compound & symmetry & system & functional & result \\
\hline
beta-distrontium silicate & - & - & G0W0@r²SCAN & computed difference between the direct and fundamental G0W0 band gaps without excitonic effects 0.03 eV \\
4H-carborundum & - & manganese incorporated on the silicon sublattice (MnSi) & the study of a defect (r²SCAN, against HSE06's band edges) & formation energy of the defect with the Fermi level at mid-gap, under growth conditions that favour it 2.57 eV; ΔH_f of the defect at E_F = E_VBM + E_g/2 on its energetically preferred site, in its most favorable growth limit 2.56 eV \\
Mg2HgZnS4 & I-4 & - & DFT-HSE06 & computed E_gap 2.95 eV \\
orthorhombic ordered Ge0.5Si0.5S2 & I222, No. 23 & - & DFT-HSE06 & computed E_gap 3.76 eV \\
Mn2FeB2 & Cmmm & - & DFT-r2SCAN & shear modulus 147 GPa; E 358 GPa \\
tetragonal ScTiP & P4/nmm, No. 129 & - & DFT-r2SCAN & atomic volume 16.6 Å³ per atom \\
CaY2O4 & Pnma & (001) surface, against: GaN & band alignment (HSE06, as a correction to r²SCAN) & E_CBM − E_CBM(GaN) at the HSE06 level 1.72 eV; valence-band discontinuity ΔE_v seen by holes from GaN (HSE06 hybrid functional) 0.40 eV; HSE06 limiting barrier height from GaN at the most stable surface 0.40 eV \\
tetragonal AgGa3As2Te2 & P-4m2, No. 115 & - & r²SCAN+rVV10 & atomic volume 26.1 Å³ per atom \\